First-principles data

Ba2 K1 O1 Sb1 in P4/mmm by PBEsol → elastic stiffness constant C33 79.09 GPa, elastic stiffness constant C44 24.96 GPa, ν_VRH 0.225, polycrystalline longitudinal elastic wave velocity vl 3.898 km s⁻¹, polycrystalline shear wave velocity 2.321 km s⁻¹, θD^el 247.1 K